Calculated properties

compound & space group & theory & result \\
\hline
Sc3SnN & #221 & r²SCAN & spin polarisation of the current, negative for the minority spin 0.00 %; lowest plasma frequency of any direction 3.71 eV; highest plasma frequency of any direction 3.71 eV; resistivity times mean free path 14.4 10⁻¹⁶ Ω m²; resistivity times mean free path, along the best axis 14.4 10⁻¹⁶ Ω m²; resistivity times mean free path, along the worst axis 14.4 10⁻¹⁶ Ω m² \\
Li3AuO3 & #136 & r²SCAN & highest vibration at Γ, without the longitudinal shift 651 cm⁻¹; scattering efficiency of the strongest Raman line between 700 and 1400 cm⁻¹ 0.0 10⁻⁹ per cm and steradian; scattering efficiency of all the Raman lines between 700 and 1400 cm⁻¹, longitudinal ones aside 0.0 10⁻⁹ per cm and steradian \\